Computed values

Nb4GeSn3 (P-43m) by TM -> volume 29 Å3/atom
Mg6SnPbNF (F-43m) by SevenNet-0 (machine-learned potential) -> formation energy per atom -0.7 eV per atom